Calculated properties

(101)-oriented alpha-cristobalite SiO2 with 4.9 Q3 Si-OH surface sites per nm², band of the antisymmetric C-H stretch of CH3 bonded to N (the lower in wavenumber of 2 such; 5 modes per cell) at the reacting site after the step Hf-O-H* + Zr(NMe2)4 → Hf-O-Zr(NMe2)3* + HNMe2 (earlier: HfCl4 binds at O-H and loses Cl as HCl, then H2O replaces the grafted group's Cl with OH, releasing HCl (three times)), cell area 1.6 nm²; r2SCAN+rVV10 (remark: such values missed their lab check in r2SCAN+rVV10; the product may have lower forms); intensity-weighted centroid of the harmonic frequencies 2975 1/cm; anharmonic frequency (Morse estimate) 2843 1/cm; harmonic band position after H → D exchange 2202 1/cm